Simulation summary

At the r2SCAN meta-GGA level, TaVNbWO8 (Imm2) (remark: doubtful: it includes the strain energy of another functional's geometry) shows an energy of mixing from Ta2NbWO8 and V2NbWO8 in the Imm2 structure of 12.58 meV/atom.